Task: estimate the rev-vdW-DF2 result for a single adsorbed silicon atom on bare (0001)-oriented theta-TaN terminated by its tantalum plane.
Answer: distance to the closest Ta atom at the transition state for the easiest surface hop 2.53 Å, elevation above the unadsorbed surface's outermost atom at the activated state of the easiest hop 1.97 Å, Bader charge at the saddle point of the lowest-barrier hop -0.62 e and magnitude of the adatom's Hirshfeld magnetic moment (spin only) at the easiest hop's transition state 0.00 μB

Q: What does harmonic transition-state theory on optB88-vdW//rev-vdW-DF2 give for the reaction CCHCHC* → CHCHC* + C* on Ru(0001) (remark: the same calculation in rev-vdW-DF2 missed its lab check on barriers)?
A: The log10 of the rate constant of the forward reaction in s⁻¹ at 200 °C is -0.7, the log10 of the rate constant of the forward reaction in s⁻¹ at 300 °C is 1.7, the log10 of the rate constant of the forward reaction in s⁻¹ at 400 °C is 3.4 and the common logarithm of the rate constant of the back reaction in s⁻¹ per site, at 300 °C and unit coverages is 3.8.

Task: estimate the optB88-vdW//r2SCAN+rVV10 result for the reaction Ru(tmm)(CO)3 → Ru(tmm)(CO)2* + CO (Ru(tmm)(CO)3 = tricarbonyl(trimethylenemethane)ruthenium) at a full inhibitor layer of acetylacetone (enol) (bound by Hacac + OH* → C5H7O2* + H2O; 3.3 per nm²) on a-HfO2 with an OH site density of 6.7 sites/nm² (simulation cell cross-section 1.19 nm²) (remark: not checked against measurements; from a constrained structure, not a true saddle; one patch of a glass that a learned potential made).
Answer: ΔE‡ relative to the separated reactants 3.38 eV, Ea from the adsorbed state 4.11 eV and ΔETS, inhibited minus uninhibited surface, each at its best site 2.81 eV

Task: estimate the r2SCAN+rVV10 result for one bromine atom on suspended graphene containing a single carbon vacancy (where the atom lands) (remark: within the noise).
Answer: 3rd highest guest harmonic frequency in the rigid-membrane approximation 88 1/cm